Calculations on B₂S₃(310) surface (I2₁3, No. 199) with r²SCAN (remark: may be polar) yield a surface energy σ of 0.2 J/m².
Calculations on Sc2CO (R-3m) with r²SCAN yield a calculated band gap Eg of 0.0 eV.
With r2SCAN+rVV10, we obtain for SnZn₄O₅ (Pca2₁, No. 29) a calculated direct band gap of 1.12 eV.
With r²SCAN, we obtain for InBe₂Si₂N₅ (P2₁, No. 4) an atomic volume of 9 Å³/atom.
Calculations on Sr5GeP2 (C2/c) with r²SCAN yield an atomic volume of 32 Å³/atom.
Calculations on SrZrNSF (Pmmn) with HSE06 yield a calculated direct band gap of 2.78 eV and a calculated band-gap energy (incl. SOC) of 2.78 eV.
With r²SCAN, we obtain for AuOsScLu (P4/nmm, No. 129) a calculated density of 13.48 g/cm3, an energy of cohesion of 5.57 eV/atom and a DOS(EF) of 0.518 per eV per atom.
Calculations on ZrNi₂O₄ (P4̄m2, No. 115) with r2SCAN+U yield a magnetic moment of 0.0 μB per atom.
With PBEsol+DMFT at 600 K with a fixed double counting, paramagnetic, we obtain for Al₄CoFe₃ (I4/mmm, No. 139) (double counting: fixed, bands: pbesol, kelvin: 600) an Eg (DMFT, paramagnetic) of 0.0 eV, an effective mass enhancement from dynamical mean-field theory of 1.87, a DMFT-calculated electronic heat capacity coefficient per f.u. of 46.5 mJ/(mol K²), a largest long-lived local moment of the paramagnet along a single axis from dynamical mean-field theory of 0.75 Bohr magnetons and a max. local √⟨m_z²⟩ (DMFT) of 1.80 Bohr magnetons.
With r²SCAN, we obtain for RuMnSi (P6̄2m, No. 189) a maximum local moment m_max of 3.69 Bohr magnetons, a Js of 1.17 T, a modulus of the electron spin polarization P(EF) of 17 % and an energy of the lowest non-ferromagnetic order relative to the ferromagnetic state of 60 meV per magnetic atom.
Calculations on Au₂Mn₂O₅ (C2/m, No. 12) with r2SCAN+U yield an atomic volume of 14 Å³/atom.
With r2SCAN+rVV10, we obtain for MgTeO₃ (P3̄1c, No. 163) a modulus of rigidity (G) of 29 GPa and a modulus of elasticity of 69 GPa.
With r²SCAN, we obtain for Sc₂SrO₂ (R3̄m, No. 166) a magnetic moment of 0.0 μB per atom.
Calculations on Sr₃BaSi₂ (Pmn2₁, No. 31) with HSE06 yield a calculated direct band gap of 0.55 eV.
With r2SCAN+U, we obtain for ReTi₂LaBaKO₉ (Cm, No. 8) an E_f of -3.0 eV/atom.
Calculations on Hg₂RbO₂ (P1̄, No. 2) with r²SCAN yield a calculated density of 7.58 g/cm3, a formation energy ΔEcp relative to the most competing phases of 43 meV/atom and an energy of cohesion of 2.17 eV/atom.